compound; system; method; remark; C_Q(¹⁷O) [MHz]
amorphous InGaZnO4 with a low mass density of 4.75 g cm⁻³; "O atom (bonded to 2 In and 1 Ga; 2.69 Å from the defect) at an O vacancy holding one H (charge -1; as H on metal; the missing O was bonded to 2 In and 1 Ga; nearest metals Ga at 1.6 Å, In at 2.3 Å, Ga at 3.3 Å, In at 3.6 Å and In at 3.7 Å)"; HSE06 on r²SCAN geometries; "such values missed their lab check; a learned potential made the glass; metals trap two of the electrons, and in HSE06 such forms are almost never as stable as charge +1"; 5.84